Simulation summary

Formula	Space group	System	Method	Remark	Result
Ru(0001), with a full layer of H in fcc hollows	-	N atom (in NH; bonded to H, and to 3 Ru of the surface) of reacted atomic N (turned into NH (with H from the slab, on Ru)), coverage 0.99 per nm²	r²SCAN+rVV10	other products may be lower	N–H bond length 1.02 Å; shortest N–Ru_surf bond distance 1.99 Å; d_max(N–Ru_surf) 2.00 Å; height above the topmost non-hydrogen atom of the adsorbate-free surface 1.4 Å
a free-standing (110) film of 5 cation layers cut from tetragonal (P42/nmc) HfO2	-	indexed on a 3.6 × 3.6 × 5.2 Å cell, bare, held to its symmetry	PBEsol in Quantum ESPRESSO on r²SCAN+rVV10 geometries	not checked against measurements; keeps its phase only while its symmetry is held	surface energy per unit area (mean of both faces) 2.02 J/m^2
a-InGaO (In:Ga = 2:1)	-	O atom (bonded to 3 In; 3.55 Å from the defect) at an O vacancy holding one H (charge -1; as H on metal; the missing O was bonded to 3 In and 1 Ga; nearest metals In at 1.7 Å, Ga at 2.2 Å, In at 2.2 Å, Ga at 2.5 Å and Ga at 3.5 Å)	HSE06 on r²SCAN geometries	such values missed their lab check; a learned potential made the glass; metals trap two of the electrons, and in HSE06 such forms are almost never as stable as charge +1; the sign means little, as η is near 1	¹⁷O quadrupole coupling C_Q (eQV_zz/h) 3.49 MHz
restructured amorphous Al2O3 surface bearing OH groups following uptake of 3.6 HF per nm²	-	1.11 nm² surface cell	r²SCAN+rVV10	a rebuilt layer, which a real surface needn't reach; one patch of a glass that a learned potential made	average Bader charge, before surface modification, on surface O atoms that receive 1 added H -1.58 e; mean Bader charge of surface O bonded to 1 added H, after modification -1.40 e; mean d(O–Al) of intact back bonds, pre-modification, surface O receiving 1 added H 1.916 Å; mean O–Al back-bond length after modification, intact back bonds of surface O bonded to 1 added H 1.928 Å
added carbon atom in amorphous Ti42Si8N50	-	in one cell, at the most stable site, with nearby atoms Si 1.88, Ti 2.09, Ti 2.18, Ti 2.23, Ti 2.30, Ti 2.30 Å away, without zero-point energy	PBEsol on rescaled r²SCAN geometries	not checked against measurements; a learned potential made the glass	solution energy at the most stable site (per atom, from diamond) -0.25 eV
decomposition of surface-bound WHBr to surface-bound WBr and hydrogen adatom on W(110)	-	-	harmonic transition-state theory on optB88-vdW//rev-vdW-DF2	the same calculation in rev-vdW-DF2 missed its lab check on barriers	log10(k_f/s⁻¹) at 200 °C 7.1; log10(k_f/s⁻¹) at 300 °C 8.2; log10(k_f/s⁻¹) at 400 °C 9.0; log10 of the backward rate constant in site⁻¹ s⁻¹ at 300 °C and unit coverages 9.7
alpha-quartz silica	-	point defect Ge_Si, charge -1, spin 1/2, about C1 symmetry, nucleus: Ge with 4 O at 1.80 to 1.92 Å, part of the defect and with the most spin	r²SCAN on HSE06 geometries	a lower, rearranged state exists; the isotropic part lacks core polarization	isotropic ⁷³Ge hyperfine constant -753 MHz; ⁷³Ge dipolar hyperfine constant T (A∥ = a_iso + 2T) -11.9 MHz
NiPdP	P-62m, #189	DFT-r2SCAN optimised crystal structure	HSE06 + Boltzmann transport with a constant mean free path	the same calculation in r2SCAN missed its lab check; a component's sign depends on the scattering that is assumed	low-field Hall coefficient R_0 for H ∥ a at T = 295 K 1.50 ×10⁻¹⁰ m³/C; low-field ordinary Hall coefficient R_H at 295 K for B ∥ c -1.08 ×10⁻¹⁰ m³/C; 295 K ordinary Hall coeff. (low field, avg. over directions, − for electrons, + for holes) 0.640 ×10⁻¹⁰ m³/C